Calculations on V₂Ru₂Pt₃Au (Fmmm) with LDA yield a theoretical bandgap of 0.00 eV. With PBEsol, we obtain for Hf2LiGa (Fm-3m) a theoretical bandgap of 0.00 eV.